Q: What does r²SCAN with semicore states give for a Zn atom (bonded to 4 O at 1.91 to 2.11 Å) in amorphous indium gallium zinc oxide with an atomic ratio of In:Ga:Zn = 1:3:2 (pristine, quenched model 5) (remark: such values missed their lab check; a learned potential made the glass)?
A: The ⁶⁷Zn quadrupole coupling constant (C_Q) is 23.4 MHz.